Simulation summary

formula  symmetry  method  volume per atom [Å3/atom]
monoclinic LiAg(OH)<sub>2</sub>  C2  HSE06  11.0